First-principles data

Within r²SCAN+rVV10, In₂BiTe [R3̄m, #166] is found to have a D_calc of 7.90 g/cm3, an E_compound − E_competing phases of 48 meV atom⁻¹, an energy of cohesion of 2.78 eV per atom and a DOS at the Fermi level of 0.35 per eV per atom.
MnP-type PdGe [Pnma, #62] was studied in DFT-PBEsol, where its D_calc equals 9.40 g/cm3, its E_compound − E_competing phases equals -66 meV atom⁻¹ and its DOS at the Fermi level equals 0.26 per eV per atom.
Ca₂Ni₃O₈ [C2/m, #12] was studied in r²SCAN+U+rVV10, where its D_calc equals 4.49 g/cm3 and its E_compound − E_competing phases equals 35 meV atom⁻¹.
Within DFT (r2SCAN), YMoO₃ [Pnma, #62] is found to have a D_calc of 6.37 g/cm3, an E_compound − E_competing phases of 148 meV atom⁻¹ and an energy of cohesion of 6.46 eV per atom.
LaTcN₃ [C2/c, #15] was studied in DFT (r2SCAN), where its D_calc equals 5.74 g/cm3, its E_compound − E_competing phases equals 65 meV atom⁻¹, its energy of cohesion equals 5.69 eV per atom and its DOS at the Fermi level equals 0.24 per eV per atom.
Within DFT (r2SCAN), BiAsO4 [P21/c] is found to have a D_calc of 7.14 g/cm3, an E_compound − E_competing phases of -135 meV atom⁻¹ and an energy of cohesion of 4.14 eV per atom. When BiAsO4 (P21/c) is measured, the density is 6.86 g/cm³ (rooseveltite, monazite type).
Within DFT (r2SCAN), Hf₃CSb [Cmcm, #63] is found to have a D_calc of 12.38 g/cm3, an E_compound − E_competing phases of -32 meV atom⁻¹, an energy of cohesion of 6.69 eV per atom and a DOS at the Fermi level of 0.39 per eV per atom.
Within r²SCAN+U, HoCrO₄Br [P1̄, #2] is found to have a D_calc of 5.31 g/cm3 and an E_compound − E_competing phases of 32 meV atom⁻¹.
Within r²SCAN+rVV10, Er2GaS [Cmcm] is found to have a D_calc of 8.53 g/cm3, an E_compound − E_competing phases of -2 meV atom⁻¹ and a DOS at the Fermi level of 0.36 per eV per atom.
Within DFT (r2SCAN), Ti₃AsN [Cmcm, #63] is found to have a D_calc of 5.83 g/cm3, an E_compound − E_competing phases of -34 meV atom⁻¹, an energy of cohesion of 5.73 eV per atom and a DOS at the Fermi level of 0.44 per eV per atom.
Within DFT (r2SCAN), La₂LuSe₃ [P3̄m1, #164] is found to have a D_calc of 7.28 g/cm3, an E_compound − E_competing phases of 10 meV atom⁻¹, an energy of cohesion of 5.39 eV per atom and a DOS at the Fermi level of 0.53 per eV per atom.
Within DFT (r2SCAN), Zr₂MnB₂ [P4/mbm, #127] is found to have a D_calc of 6.41 g/cm3, an E_compound − E_competing phases of 134 meV atom⁻¹, an energy of cohesion of 5.95 eV per atom and a DOS at the Fermi level of 0.70 per eV per atom.
TiCu [P4/nmm, #129] was studied in DFT-PBEsol, where its D_calc equals 6.61 g/cm3, its E_compound − E_competing phases equals 154 meV atom⁻¹ and its DOS at the Fermi level equals 0.96 per eV per atom. As measured, TiCu (amorphous) has a density of 6.25 g/cm³.
BaY₂ZnO₅ [Pnma, #62] was studied in r²SCAN+rVV10, where its D_calc equals 6.21 g/cm3, its E_compound − E_competing phases equals -2 meV atom⁻¹ and its energy of cohesion equals 6.21 eV per atom.
Li₄Zn(AsO₄)₂ [P2₁/c, #14] was studied in r²SCAN+U, where its D_calc equals 3.52 g/cm3 and its E_compound − E_competing phases equals 10 meV atom⁻¹.
Nd₃NSe₃ [Pnma, #62] was studied in hybrid DFT (HSE06), where its D_calc equals 6.35 g/cm3 and its E_compound − E_competing phases equals -6 meV atom⁻¹.
Tm2Te5 [Cmcm] was studied in r²SCAN+rVV10, where its D_calc equals 8.02 g/cm3, its E_compound − E_competing phases equals 35 meV atom⁻¹ and its DOS at the Fermi level equals 0.16 per eV per atom.
LaAgOTe [P4/nmm] was studied in DFT (r2SCAN), where its D_calc equals 7.24 g/cm3, its E_compound − E_competing phases equals -9 meV atom⁻¹ and its energy of cohesion equals 5.09 eV per atom.
SrIn2As2 [P63/mmc] was studied in DFT (r2SCAN), where its D_calc equals 5.44 g/cm3, its E_compound − E_competing phases equals -62 meV atom⁻¹, its energy of cohesion equals 3.27 eV per atom and its DOS at the Fermi level equals 0.00 per eV per atom.
chalcopyrite-type BeSiP₂ was studied in DFT (r2SCAN), where its D_calc equals 2.47 g/cm3 and its E_compound − E_competing phases equals -156 meV atom⁻¹.
Cr5S8 [C2/m] was studied in r²SCAN+rVV10, where its D_calc equals 3.87 g/cm3, its E_compound − E_competing phases equals 27 meV atom⁻¹, its energy of cohesion equals 4.32 eV per atom and its DOS at the Fermi level equals 0.19 per eV per atom.
Sc₂PbTe [R3̄m, #166] was studied in r²SCAN+rVV10, where its D_calc equals 6.81 g/cm3, its E_compound − E_competing phases equals 22 meV atom⁻¹, its energy of cohesion equals 4.46 eV per atom and its DOS at the Fermi level equals 0.19 per eV per atom.
Within DFT (r2SCAN), Zr₄NbZn₃ [P4/mmm, #123] is found to have a D_calc of 7.16 g/cm3, an E_compound − E_competing phases of 34 meV atom⁻¹, an energy of cohesion of 4.41 eV per atom and a DOS at the Fermi level of 0.76 per eV per atom.
Within r²SCAN+rVV10, Mg₄CdSe₅ [Cmc2₁, #36] is found to have a D_calc of 3.79 g/cm3, an E_compound − E_competing phases of 17 meV atom⁻¹ and an energy of cohesion of 3.52 eV per atom.
Within r²SCAN+rVV10, MgHg₃Te₄ [P4̄3m, #215] is found to have a D_calc of 6.86 g/cm3, an E_compound − E_competing phases of 13 meV atom⁻¹ and an energy of cohesion of 2.10 eV per atom.
Within r²SCAN+U, NiMn2V3(PO4)6 [R3] is found to have a D_calc of 3.41 g/cm3 and an E_compound − E_competing phases of 22 meV atom⁻¹.
Ca₂Al₂O₅ [Ima2, #46] was studied in DFT (r2SCAN), where its D_calc equals 3.50 g/cm3, its E_compound − E_competing phases equals -1 meV atom⁻¹ and its energy of cohesion equals 6.15 eV per atom. Measurements on it find a density of 3.481 g/cm³ (X-ray density).
Zr₃Au₂Al [Fd3̄m, #227] was studied in DFT (r2SCAN), where its D_calc equals 9.77 g/cm3, its E_compound − E_competing phases equals 70 meV atom⁻¹, its energy of cohesion equals 5.11 eV per atom and its DOS at the Fermi level equals 0.69 per eV per atom.
Cu2BeGeTe4 [I-4] was studied in DFT (r2SCAN), where its D_calc equals 5.82 g/cm3, its E_compound − E_competing phases equals 9 meV atom⁻¹ and its energy of cohesion equals 3.27 eV per atom.
HfMoO₄ [C2/m, #12] was studied in DFT (r2SCAN), where its D_calc equals 8.19 g/cm3, its E_compound − E_competing phases equals 121 meV atom⁻¹ and its energy of cohesion equals 6.73 eV per atom.
Within DFT (r2SCAN), LuZnSn [P6₃mc, #186] is found to have a D_calc of 9.39 g/cm3, an E_compound − E_competing phases of 75 meV atom⁻¹, an energy of cohesion of 3.49 eV per atom and a DOS at the Fermi level of 0.42 per eV per atom.
LiNd₆O₄(BO₃)₃F₂ [C2/c, #15] was studied in DFT (r2SCAN), where its D_calc equals 5.81 g/cm3 and its E_compound − E_competing phases equals -8 meV atom⁻¹.